beta-vanadia (P21/m, #11) | r2SCAN (remark: doubtful: it includes the strain energy of another functional's geometry) | ΔEf: -2.45 eV atom⁻¹ [lab value: V2O5 (orthorhombic, Pmmn): formation enthalpy -1551 kJ/mol (298 K)]